Crystal & Symmetry & System & Theory & Remark & Migration energy along a [eV] & Activation energy for diffusion along a (formation + migration), stoichiometric crystal at 300 °C [eV] & b-axis migration barrier [eV] & Activation energy Q for diffusion ∥ b, defect formation energy plus migration barrier, stoichiometric compound at 300 °C [eV] & Activation energy for migration along [001] [eV] & Q∥c (formation plus migration), stoichiometric crystal at 300 °C [eV] \\
\hline
RhSi & Pnma & Si vacancy & RPBE & the same calculation in r2SCAN missed its lab check on diffusion in compounds & 1.57 & 3.53 & 0.83 & 2.79 & 1.57 & 3.53 \\